{"compound": "ThCr2Si2-type BaRh2As2", "space_group": "I4/mmm", "method": "DFT-r2SCAN", "rigidity modulus [GPa]": 42, "elastic modulus (E) [GPa]": 107}